According to revPBE+D3(BJ), Ba2SbI in #123 (+2.4% biaxial strain in the (001) plane) has an energy relative to the unstrained cell of 9.164 meV/atom and a mean in-plane stress, positive in tension of 1.365 GPa. At the PBEsol level, HfSnGe2O8 in #82 (+1.6% uniaxial strain along [001]) shows an energy relative to the unstrained cell of 1.593 meV/atom and a uniaxial stress, positive in tension of 3.350 GPa. According to SevenNet-l3i5+D3(BJ) (machine-learned potential), W2S3Te in #156 (-2.4% uniaxial strain along [1-100]) has an energy relative to the unstrained cell of 4.052 meV/atom and a uniaxial stress, positive in tension of -2.830 GPa. According to PET-OMat-S (machine-learned potential), neodymium copper oxide in #139 (+1.5% uniaxial strain along [100]) has an energy relative to the unstrained cell of 1.383 meV/atom and a uniaxial stress, positive in tension of 2.081 GPa. At the MACE-MPA-0 (machine-learned potential) level, RhCo2 in #187 (-2% uniaxial strain along [0001]) shows an energy relative to the unstrained cell of 5.426 meV/atom and a uniaxial stress, positive in tension of -7.069 GPa. According to PBEsol, Ga3AsSb2 in #44 (+0.5% uniaxial strain along [010]) has an energy relative to the unstrained cell of 0.171 meV/atom and a uniaxial stress, positive in tension of 0.436 GPa. At the PBEsol level, MgZnO2 in #156 (-2.25% biaxial strain in the (0001) plane) shows an energy relative to the unstrained cell of 8.224 meV/atom and a mean in-plane stress, positive in tension of -4.909 GPa. At the SevenNet-l3i5+D3(BJ) (machine-learned potential) level, GeSi3O8 in #5 (+2.4% uniaxial strain along [010], other dimensions held) shows an energy relative to the unstrained cell of 1.296 meV/atom and a uniaxial stress, positive in tension of 1.228 GPa. At the SCAN level, anatase-type zirconium(IV) oxide (-1.5% biaxial strain in the (001) plane) shows an energy relative to the unstrained cell of 5.674 meV/atom and a mean in-plane stress, positive in tension of -3.985 GPa. According to Stillinger-Weber (force field), Cd3Hg2Zn2Te7 in #160 (+2.25% biaxial strain in the (0001) plane) has an energy relative to the unstrained cell of 8.411 meV/atom and a mean in-plane stress, positive in tension of 1.822 GPa. At the PBEsol level, SiGe in #194 (+1.2% uniaxial strain along [11-20]) shows an energy relative to the unstrained cell of 1.338 meV/atom and a uniaxial stress, positive in tension of 1.691 GPa. At the MACE-MPA-0 (machine-learned potential) level, 6H-carborundum in #186 (-2% biaxial strain in the (0001) plane) shows an energy relative to the unstrained cell of 15.46 meV/atom and a mean in-plane stress, positive in tension of -12.09 GPa.